Simulation summary

Compound	Space group	Functional	Formation energy [eV/atom]	measured
magnesium cobalt ruthenium germanide Mg2CoRuGe2	Ibam	r²SCAN	-0.3	-
Np5PS4	I4/m	r²SCAN	-2.0	-
lithium palladium plutonium selenide Li3PdPu2Se6	C2/m	r²SCAN	-1.3	-
GeS	Amm2	r2SCAN+rVV10	-0.2	GeS (Pnma): formation enthalpy = -69 kJ/mol (298 K)
strontium platinum copper germanide Sr2PtCu3Ge4	P-4m2	r²SCAN	-0.5	-
LiTlYBr5	C2/c	r2SCAN+rVV10	-1.7	-
cesium cerium scandium sulfide Cs3CeSc2S6	C2/m	r2SCAN+rVV10	-2.0	-
potassium platinum germanide KPt5Ge2	Immm	r²SCAN	-0.4	-
TaPd6Sn	P4/mmm	r²SCAN	-0.5	-
Ce2PICl	P3m1	r2SCAN+rVV10	-2.0	-
intermetallic ScNiPb	P-62m	r²SCAN	-0.4	-
silver telluride Ag5Te4	I4/m	r²SCAN	0.0	-
yttrium gold silicide YAuSi3	P2/m	r²SCAN	-0.5	-
K2CdGeBr6	R3	r2SCAN+rVV10	-1.3	-
lanthanum magnesium palladium silicide LaMgPdSi2	I-4m2	r²SCAN	-0.8	-
lithium manganese iridium oxide Li2MnIrO6	C2	r2SCAN+U	-1.6	-